Calculated properties

DFT (PBEsol) predicts that P substituting for Te (site 2 of 3) in Pb6SeTe5 (P-1) (1 in 10) (remark: doubtful: it includes the strain energy of another functional's geometry) has a ΔE_sub of 1.37 eV. DFT (PBEsol) gives a (110)-oriented rocksalt ScN surface (6.3 Å film) a γ_surf of 2.73 J m-2. r2SCAN+SOC predicts that a neutral S-on-Mo antisite in MoReS2Te2 (Imm2) (24-atom cell) has an electronic density of states near the Fermi level (within about 0.4 eV) of 0.387 states/eV per atom. r2SCAN meta-GGA gives a neutral iron antisite on the osmium site in Ni6FeOs (C2/m, monoclinic) (32-atom cell) an electronic density of states near the Fermi level (within about 0.4 eV) of 0.939 states/eV per atom, a spin polarization near the Fermi level of -40.36 %, a net magnetic moment of the simulation cell (spin only) of 34.22 μ_B and a maximum spin magnetic moment on a single atom of 3.256 μ_B.